Calculated properties

Ga₄STe₃ [#1], zinc substituting for gallium (site 4 of 4), 1 in 16 by MS2 (remark: doubtful: it includes the strain energy of another functional's geometry) → substitution energy 0.7 eV
GaSb, silicon substituting for gallium, 1 in 16 by PET-OMat-S (machine-learned potential) → substitution energy 1.0 eV
B₆La [#221], zirconium substituting for lanthanum, 1 in 4 by PET-OMAD-S (machine-learned potential) → substitution energy 1.3 eV
Ga6AsN5 [P31m], Si substituting for Ga (site 2 of 3), 1 in 18 by DFT-PBEsol (remark: doubtful: it includes the strain energy of another functional's geometry) → substitution energy 0.1 eV
Mg4SeTe3 [P-4m2], P substituting for Se, 1 in 4 by DFT-PBEsol → substitution energy 2.7 eV
sylvanite (AgAuTe₄), bromine substituting for tellurium (3-fold site), 1 in 16 by r2SCAN+D4 (remark: doubtful: it includes the strain energy of another functional's geometry) → substitution energy -0.3 eV
CoNiSi₄ [#166], gallium substituting for cobalt, 1 in 4 by MACE-MPA-0 (machine-learned potential) → substitution energy 3.5 eV
CaMnSi [P4/nmm], Ge substituting for Si, 1 in 8 by DFT-r2SCAN (remark: doubtful: it includes the strain energy of another functional's geometry) → substitution energy 0.0 eV
Ge₂NbO₈Y [#82], indium substituting for germanium (site 1 of 2), 1 in 4 by PET-OMat-S (machine-learned potential) → substitution energy 1.4 eV
BaO₆SrTa₂ [#123], fluorine substituting for oxygen (site 1 of 3), 1 in 24 by DFT-PBEsol → substitution energy 1.7 eV
InSb, magnesium substituting for indium, 1 in 16 by DFT (LDA) (remark: doubtful: it includes the strain energy of another functional's geometry) → substitution energy 0.0 eV
GeSi₃ [#156], arsenic substituting for silicon (site 5 of 9), 1 in 27 by DFT-PBEsol (remark: doubtful: it includes the strain energy of another functional's geometry) → substitution energy 0.5 eV
GeSi₉ [#82], antimony substituting for silicon (site 1 of 3), 1 in 27 by DFT-PBEsol → substitution energy 0.9 eV
LaNb₂O₈Y [#5], tin substituting for niobium (site 2 of 2), 1 in 4 by DFT-PBE (remark: doubtful: it includes the strain energy of another functional's geometry) → substitution energy 6.9 eV
Mo4SSe3Te4 [P3m1], Br substituting for Te (site 4 of 4), 1 in 12 by DFT-r2SCAN (remark: doubtful: it includes the strain energy of another functional's geometry) → substitution energy 0.6 eV
As₂GaIn₄Sb₃ [#8], zinc substituting for indium (site 3 of 4), 1 in 12 by PET-MAD-S 1.6+D3(BJ) (machine-learned potential) → substitution energy 0.3 eV
Cl₄Li₂Zn [#141], selenium substituting for chlorine, 1 in 16 by DFT-PBEsol → substitution energy 3.0 eV
GeSn [#186], antimony substituting for germanium, 1 in 18 by LAK (remark: doubtful: it includes the strain energy of another functional's geometry) → substitution energy 0.4 eV
zinc-blende SiGe [F-43m], Sb substituting for Si, 1 in 16 by MACE-MPA-0 (machine-learned potential) → substitution energy 0.3 eV
Pb₃S₂Se [#139], iodine substituting for sulfur, 1 in 10 by DFT-r2SCAN (remark: doubtful: it includes the strain energy of another functional's geometry) → substitution energy 0.8 eV
CGeSi₂ [#156], gallium substituting for silicon (3-fold site), 1 in 18 by PET-OMat-S (machine-learned potential) → substitution energy -0.8 eV
AlAsN₂O [#9], mercury substituting for aluminum, 1 in 6 by r2SCAN+D3(BJ)-ATM (remark: doubtful: it includes the strain energy of another functional's geometry) → substitution energy 8.1 eV
Al₂Ru [#139], silver substituting for ruthenium, under -0.5% of biaxial strain in the (001) plane, 1 in 9 by TPSS (remark: doubtful: it includes the strain energy of another functional's geometry) → substitution energy 2.7 eV
Au, substitutional aluminum impurity, 1 in 27 by DFT-PBE (remark: doubtful: it includes the strain energy of another functional's geometry) → substitution energy -1.2 eV